{"compound": "aqueous-phase reaction of H2F3⁻ with Si(SiH3)F2-SiH3 (Si cluster model) that breaks the Si-Si bond", "system": "3 additional explicit H₂O, etchant at 1 mol L⁻¹, associative reaction path", "method": "DLPNO-CCSD(T)/CBS//B3LYP-D4 plus ωB97M-V/SMD solvation", "remark": "this method missed its lab check; rough, as its top isn't a saddle", "activation free energy at 25 °C (largest rise from the reactants or any earlier minimum) [kJ/mol]": 73.0, "per-bond log10 TST rate (rate in s⁻¹) for 1 M etchant at T = 25 °C": 0.0}
{"compound": "Sc3Ni4Ge4", "space_group": "Immm, No. 71", "system": "relaxed using the r2SCAN functional, a the shortest axis and c the longest", "method": "r2SCAN + Boltzmann transport with a constant mean free path", "remark": "not checked against measurements", "three-axis average of the transverse orbital MR at a field-mean free path product of 100 T nm [%]": 2.8, "three-axis average of the transverse orbital MR at a field-mean free path product of 1000 T nm [%]": 65, "longitudinal orbital MR ratio [ρ(B) − ρ(0)]/ρ(0) at Bℓ = 100 T nm, three-axis mean [%]": 1.3, "longitudinal orbital MR ratio [ρ(B) − ρ(0)]/ρ(0) at Bℓ = 1000 T nm, three-axis mean [%]": 24}
{"compound": "amorphous In-Ga-Zn oxide (In:Ga:Zn = 2:1:1)", "system": "In atom (bonded to 5 O; to 6 O without the defect; 2.23 Å from the defect) at an O vacancy (charge +2; the missing O was bonded to 2 In and 2 Ga; nearest metals In at 2.2 Å, In at 2.5 Å, Ga at 2.5 Å, Ga at 2.6 Å and In at 3.0 Å)", "method": "r²SCAN", "remark": "not checked against measurements; a learned potential made the glass; includes a lasting rearrangement of the glass; without the cell's charged background, about 0.2 eV higher per unit of positive charge; with the core hole its sign may differ", "initial-state In 1s core-level shift (CLS) from the mean In binding energy in the defect-free film [eV]": 0.13, "defect-induced initial-state shift in the In 1s binding energy of the same atom [eV]": 0.33}
{"compound": "dissociative electron capture by gaseous InCl3 to give InCl2 + Cl⁻", "method": "CCSD(T)//ωB97X-D3(BJ)", "remark": "not checked against measurements", "thermochemical threshold at 0 K [eV]": 0.15}